First-principles data

| Formula | Symmetry | Method | Result |
|---|---|---|---|
| MnRu₅Si₄ | P4/mmm, No. 123 | r2SCAN | density of states at the Fermi level 0.28 per eV per atom |
| Fe5Co4 | I4/mmm | r2SCAN | site-projected magnetic moment of Co 1.99 μB |